DFT results

We ran DFT-LDA on wurtzite GaP (P63mc) and found that its formation energy is -0.4 eV/atom. Measurements on GaP (sphalerite, F-43m) find a formation enthalpy of -24.4 kcal/mol, or -0.529 eV/atom (298 K, dissociation pressure).
We ran GGA-PBE on the tin germanide SnGe (P2/c, No. 13) and found that its formation energy is 0.2 eV/atom.
We ran r²SCAN on Pt2NiAg2Cu7 intermetallic (Pmmm, No. 47) (remark: doubtful: it includes the strain energy of another functional's geometry) and found that its formation energy is 0.0 eV/atom.
We ran optB88-vdW on TiPtSiP (P4/nmm, No. 129) (remark: doubtful: it includes the strain energy of another functional's geometry) and found that its formation energy is -0.4 eV/atom.
When Chevrel-phase LiMo6Se8 (R-3, No. 148) is calculated with r²SCAN (remark: doubtful: it includes the strain energy of another functional's geometry), the formation energy is -0.7 eV/atom.
When the iridium palladium silicide IrPdSi2 (Pmc2_1, No. 26) is calculated with GGA-PBE, the formation energy is -0.6 eV/atom.
When Sn4S7Se (Pm, No. 6) is calculated with DFT-LDA, the formation energy is -0.6 eV/atom.
We ran MACE-MPA-0 (machine-learned potential) on the zirconium tantalum carbide Zr2Ta3C5 (C2/m, No. 12) and found that its formation energy is -0.8 eV/atom.
When Sn2SSe (Pmn2_1, No. 31) is calculated with SevenNet-0 (machine-learned potential) (remark: doubtful: it includes the strain energy of another functional's geometry), the formation energy is -0.4 eV/atom.
We ran SevenNet-l3i5 (machine-learned potential) on Pd2GeIn (C222, No. 21) and found that its formation energy is -0.2 eV/atom.
When Pt3TeSe5 (P3m1, No. 156) is calculated with optB86b-vdW, the formation energy is -0.4 eV/atom.
When BeHg2S2Se (P3m1) is calculated with GGA-PBEsol, the formation energy is -0.4 eV/atom.